DFT results

Q: What does r2SCAN+rVV10 give for anti-PbCl2-type Cs2Se (at 300 K)?
A: The frequency ω at which the normalized cumulative κL reaches 50% is 23 cm^-1 and the frequency ω at which the normalized cumulative κL reaches 90% is 70 cm^-1.

Q: What does r²SCAN give for Y3ScS6 [P2_1/m, No. 11] (at 300 K)?
A: The frequency ω at which the normalized cumulative κL reaches 50% is 53 cm^-1 and the frequency ω at which the normalized cumulative κL reaches 90% is 139 cm^-1.